Calculated properties

[ωB97X-D3(BJ)] gaseous As(O)H⁻, doublet, anion of: hydridooxoarsenic: arsenic–oxygen distance = 1.690 angstrom, arsenic–hydrogen distance = 1.581 angstrom, ∠H–As–O = 102 deg
[HSE06 hybrid DFT] quartz (silicon(IV) oxide) in P3_221, B_Si-Al_Si complex, charge -1, spin 1/2, about C1 symmetry, nucleus: O with 1 B at 1.44 Å and 1 Si at 1.60 Å, 2.3 Å from the atom with the most spin (remark: HSE06, which gave the structure, may spread the hole too far): p-orbital spin population in the atom's PAW sphere = 0.067 electrons
[ωB97M-V//ωB97X-D3(BJ)] the gas-phase dissociation GeCl2(NHMe2) → GeCl(NHMe2) + Cl (remark: not checked against measurements): bond dissociation energy (BDE) at 0 K = 4.21 eV
[r2SCAN+rVV10//rev-vdW-DF2] SiI2N(C(CH3)(NCH3))(CH3)* → SiIN(C(CH3)(NCH3))(CH3)* + I* on the Ni/Si-terminated NiSi(111) surface (remark: the same calculation in rev-vdW-DF2 missed its lab check): activation energy (Ea) relative to the adsorbed reactant state = 0.14 eV
[ωB97M-V/SMD//B3LYP-D4] splitting of SiF3-OSi(OH)3 (model cluster for SiO2) at its Si–O bond by aqueous HF with two etchant molecules taking part, 3 further explicit waters, etchant at 1 mol/L, its parts already together, associative path (remark: this method missed its lab check): contribution of the gas-phase electronic energy to Δ‡G at T = 25 °C = -18.7 kJ/mol, continuum solvation contribution to the Gibbs energy of activation at 25 °C = -17.1 kJ/mol, zero-point component ΔE_ZPE of the Gibbs activation energy at 25 °C = 12.9 kJ/mol, ΔH‡_thermal (25 °C, excl. ZPE) = -5.1 kJ/mol, entropy correction (-TΔS) to the Gibbs activation energy at 25 °C = 67.1 kJ/mol
[HSE06-D3//r2SCAN+rVV10] CoCp2 adsorbed on amorphous Si3N4 with 4.3 NH2 and 4.3 NH per nm², coverage 0.86 per nm², intact (remark: not checked against measurements; one small patch, and a learned potential made the glass; the surface is metastable, as it has a lower form): binding energy to the surface (negative if bound) = -0.78 eV
[PBEsol on HSE06 geometries] wurtzite AlN in P63mc, O on N's site next to a vacancy of N, charge -1, spin 1/2, about Cs symmetry, nucleus: Al with 4 N at 1.86 to 1.90 Å, 5.2 Å from the atom with the most spin, mean of 2 alike (remark: the sign means little, as η is near 1): aluminum-27 nuclear quadrupole coupling eQV_zz/h = 2.29 MHz
[HSE06 hybrid DFT] single molybdenum vacancy in a freestanding 2H-MoS2 monolayer at a biaxial tensile strain of 4% (remark: not checked against measurements): E_form (neutral, bcc Mo reference) = 6.47 eV, neutral-state formation energy at the Mo-rich chemical potential limit = 6.47 eV, neutral-state formation energy at the S-rich chemical potential limit = 3.69 eV
[r2SCAN meta-GGA] amorphous In-Ga-Zn oxide (In:Ga:Zn = 2:1:1), In atom (bonded to 5 O; to 6 O without the defect; 2.78 Å from the defect) at interstitial H (charge -1; as H on metal; nearest metals In at 1.8 Å, Zn at 2.0 Å, In at 2.8 Å, In at 2.9 Å and Ga at 2.9 Å) (remark: such values missed their lab check, which had only other elements; a learned potential made the glass; usually not the lowest form at this charge): C_Q(¹¹⁵In) = 181 MHz, quadrupole asymmetry parameter η = 0.43
[PBE0-D3(BJ)//ωB97X-D3(BJ)] gas-phase DI process e⁻ + Mo(CO)(PH3) → 2e⁻ + Mo(CO)⁺ + PH3 (remark: not checked against measurements; a ground state's spin is unsure; the neutral has a lower form): minimum energy thermochemically required for the reaction at 0 K = 7.61 eV
[r2SCAN-D4//ωB97X-D3(BJ)] dissociative electron attachment to gas-phase WH2Cl yielding Cl⁻ and WH2 (remark: not checked against measurements): minimum energy thermochemically required for the reaction at 0 K = 0.94 eV
[DFT (PBEsol)] a 2-atom Ru cluster on bare RuO2(110), lowest form found, unreacted with the surface (remark: the same calculation in r2SCAN+rVV10 missed its lab check; rests on an intact structure that is metastable against reacting with the surface; the slab's magnetism may be an artefact): cluster binding energy per atom vs. separated adatoms on the surface (positive = bound) = 0.71 eV, dissociation energy for loss of one atom as an isolated adatom = 1.42 eV, E/atom above the bulk metal = 2.36 eV, cohesive energy per atom of the adsorbed cluster, including its bonding to the surface, vs. free atoms (positive = bound) = 5.41 eV
[LDA on r2SCAN+rVV10 geometries] a free-standing (110) film of 6 cation layers cut from tetragonal (P42/nmc) Hf0.5Zr0.5O2, indexed on a 3.6 × 3.6 × 5.2 Å cell, Hf and Zr in alternate planes, with 1 H2O taken up on each face per 26 Å² cell (remark: not checked against measurements): ΔE_bulk of the parent phase relative to the m-phase (P21/c) = 84.7 meV per cation
[RPBE//rev-vdW-DF2] H2O* → OH* + H* on Al/Rh-terminated RhAl(110): activation energy (Ea) relative to the adsorbed reactant state = 0.62 eV, saddle-point energy with respect to the gaseous reactant = 0.45 eV
[DFT (PBEsol)] wurtzite-structure GaN containing 8.33 at.% calcium and 8.33 at.% hafnium relative to total cations, stress-free, one quasi-random Ga40Ca4Hf4N48 cell, single domain (remark: not checked against measurements): elastic tensor component C11 = 283 GPa, elastic tensor component C12 = 127 GPa, elastic tensor component C13 = 104 GPa, elastic tensor component C33 = 283 GPa, elastic tensor component C44 = 75 GPa
[harmonic transition-state theory on rev-vdW-DF2] reaction Ru(C2H5)Cp(CO)* → RuCp(CO)* + C2H5* on Ru(10-15) (remark: this method missed its lab check on barriers; the barrier may be far too high, as the path may not begin at the reactant's lowest pose): log10 of the rate constant of the forward reaction in s⁻¹ at 200 °C = 6.7, log10 of the rate constant of the forward reaction in s⁻¹ at 300 °C = 7.9, log10 of the rate constant of the forward reaction in s⁻¹ at 400 °C = 8.8, log₁₀(k_−1/s⁻¹), reverse step, per site with θ = 1 for each reacting adsorbate, T = 300 °C = 2.2
[r2SCAN+rVV10] Ce-alloyed polar Pca2₁ HfO2 with Ce on 6.25% of cation sites, (001) film at +2% biaxial strain, one quasi-random Hf30Ce2O64 cell, single domain, axis 1 the long one and 3 along the polarization as counted from fluorite: clamped-ion piezoelectric coefficient e33 = 0.58 C/m², internal-strain part of the piezoelectric stress constant e33 = -2.71 C/m², C33 at fixed internal atomic coordinates = 425 GPa
[transition-state theory on r2SCAN+rVV10] bare (110) face of tungsten, reaction [C2H3O2]* + Hf(OtBu)4 → OtBu* + [C2H3O2]Hf(OtBu)3* (Hf(OtBu)4 = tetrakis(tert-butoxo)hafnium) at a full inhibitor layer of acetic acid (bound by AcOH → C2H3O2* + ½ H2; 7.4 per nm²), 1.48 nm² cell, gas at 10 Pa (remark: not checked against measurements; a surface atom is drawn up, over an unknown barrier; from a constrained structure, not a true saddle; with estimated vibrations): log10(A / s⁻¹) for the reaction from the adsorbed state at 250 °C = 9.7, log10 of the rate constant from the adsorbed state in s⁻¹ at 250 °C = -69.5
[PW6B95-D3(BJ)//ωB97X-D3(BJ)] the gas-phase ligand exchange Ir(acac)(CO)2 + SiH2Cl2 → IrCl(CO)2 + SiH2ClOC(CH3)(CHC(CH3)(O)), acac: acetylacetonate (remark: not checked against measurements): relative enthalpy ΔH of the singlet TS in step 1 of 2 at 298 K (separated reactants as zero) = 80.5 kJ/mol
[RPBE//rev-vdW-DF2] reaction Al(CH3CH(CH2)CH3)(acac)* → Al(CH3CH(CH2)CH3)* + acac* on Al-terminated RuAl(100), acac: acetylacetonate (remark: this method puts whole depositions too far uphill): ΔEr (each adsorbed species calculated separately) = 1.68 eV
[ωB97X-D3(BJ)] gaseous IrHCl3⁻, singlet, anion of: trichlorohydridoiridium: stockholder (Hirshfeld) charge on Ir = 0.11 e, stockholder (Hirshfeld) charge on H = -0.02 e, minimum Hirshfeld charge on a single Cl atom = -0.40 e, most positive Hirshfeld charge on a single Cl atom = -0.28 e
[rev-vdW-DF2] adsorbed atomic B on Si-terminated NiSi2(111): total net Bader charge summed over the adsorbate atoms = -0.91 e, work-function difference between the surface with and without the adsorbate, one adsorbate per 1.15 nm² = 0.23 eV, wavenumber of the stiffest harmonic adsorbate mode = 503 cm^-1
[LC-ωPBE-D3(BJ)/SMD//B3LYP-D4] Si–H bond-breaking reaction of SiGe with HF in aqueous media (cluster model: Si(GeH3)2(SiH3)–H), 3 further explicit waters, etchant at 1 mol/L, associative path (remark: this method missed its lab check): free energy of the pre-reaction complex with respect to the isolated reactants at 25 °C = 24.7 kJ/mol, Gibbs free energy of the intermediate (adduct) relative to the separated reactants at 25 °C = 91.2 kJ/mol, free energy of the second transition state (Si–H bond breaking and hydrogen transfer) with respect to the isolated reactants at 25 °C = 92.2 kJ/mol, Gibbs free energy change from the separated reactants to the product complex at 25 °C = -21.3 kJ/mol
[RPBE//rev-vdW-DF2] the reaction Mo((CH3)3CN)2(N(CH3)2)2* → Mo((CH3)3CN)2(CH3NCH2)(N(CH3)2)* + H* on Mo(110) precovered with 9.1 NH per nm², 1.75 nm² cell (remark: the layer rearranges into a higher form than its reference, and a lower one may exist; it binds differently on the clean surface): ΔEa,app (covered − clean), with gas-phase reference states = 4.94 eV
[r2SCAN meta-GGA] amorphous-phase InGaZnO4, Zn atom (bonded to 5 O; 3.70 Å from the defect) at interstitial H (charge +1; as a hydroxyl; nearest metals Zn at 2.2 Å, In at 2.5 Å, In at 2.6 Å, Ga at 2.6 Å and In at 2.7 Å) (remark: not checked against measurements; a learned potential made the glass; without the cell's charged background, about 0.2 eV higher per unit of positive charge; with the core hole its sign may differ): initial-state ΔBE(Zn 1s) vs. the Zn mean in the defect-free film = -0.12 eV, Zn 1s binding energy shift in the initial-state approximation, relative to the same atom without the defect = 0.04 eV
[r2SCAN ΔSCF] a-InZnO (In:Zn = 2:1), Zn atom (neighbours O at 1.91, 1.92 and 2.02 Å; H at 1.74 Å; nearest metal In at 3.12 Å; 1.74 Å from the defect) at an O vacancy holding one H (charge -1; as H on metal; the missing O was bonded to 3 In and 1 Zn; nearest metals Zn at 1.8 Å, In at 1.8 Å, In at 2.2 Å, Zn at 2.9 Å and In at 3.2 Å) (remark: not checked against measurements; a learned potential made the glass; it may ionize in a larger cell; metals trap two of the electrons, and in HSE06 such forms are almost never as stable as charge +1; without the cell's charged background, about 0.2 eV higher per unit of positive charge): Zn 2p BE shift vs. mean Zn BE of the defect-free film = 0.26 eV
[binary-encounter-Bethe (BEB) theory on Hartree-Fock orbitals with an ωB97M-V threshold] gaseous ZnMe, name: methylzinc (remark: not checked against measurements): peak electron-impact total ionization cross section (TICS) = 6.50 Å², energy of the electron-impact ionisation cross-section maximum = 68 eV
[PBEsol on HSE06 geometries] gallium mononitride, H_i-V_Ga complex, charge +1, spin 3/2, about Cs symmetry, nucleus: Ga with 4 N at 1.93 to 1.94 Å, 1.94 Å from the atom with the most spin, mean of 2 alike, the lower in isotropic coupling's size of 2 such (remark: a state with opposed spins is lower; the ground state is unsure; the isotropic part lacks core polarization): ⁶⁹Ga isotropic hyperfine coupling = -29.1 MHz, ⁶⁹Ga anisotropic hyperfine parameter b (A∥ = a + 2b) = -0.61 MHz
[rev-vdW-DF2//r2SCAN+rVV10] GaMe3 adsorbed on bare monoclinic ZrO2(-111), coverage 0.75 per nm², intact (remark: not checked against measurements): binding energy to the surface (negative if bound) = -1.18 eV
[PBEsol on r2SCAN+rVV10 geometries] 4-formula-unit SrTiO3 perovskite supercell with 3 Ba substituted for Sr, lowest arrangement found, (110) film clamped to the lattice of SrRuO3, space group Pmm2, pseudocubic axes a ≤ b (remark: not checked against measurements; for one orientation of the dopants): a-axis Born effective charge averaged over the Ti atoms = 6.41 e, mean Born charge of titanium in the b direction = 6.41 e, mean cc component of the Born effective charge tensor of Ti = 7.09 e, a-axis Born effective charge averaged over the O atoms = -3.06 e, mean Born charge of oxygen in the b direction = -3.06 e, mean cc component of the Born effective charge tensor of O = -3.27 e
[PBE0-D3(BJ) on r2SCAN+rVV10 geometries] BPSG dielectric containing three boron and two phosphorus atoms per 14 silicon atoms (represented by Si28B6P4O75), reaction B-O + H2 → B-H + H-O of one molecule with one B-O bond, at one 1.35 Å bond picked for a low transition state, with the attacked B bonded to 3 O, and the leaving O to 1 B and 1 Si at an angle of 134° to the bond (remark: the glass is a bond-switching model; the attacked bond doesn't fully break): computed zone-centre energy gap of the cell at the product geometry = 7.31 eV
[HISS + one-dimensional multiphonon theory with HSE06 coupling] hafnon (hafnium(IV) silicate), V_Si center, net spin 1 μB at charge -1 and 2 μB at charge -2, in a metastable form at charge -2 (remark: one charge is never the lowest (negative U); a lower electronic state was found; the repulsion is overstated; such values missed their lab check badly, and real capture can be far faster): direct multiphonon-emission cross section for conduction-band electron capture at 300 K, q = -1 = 3.8e-19 cm²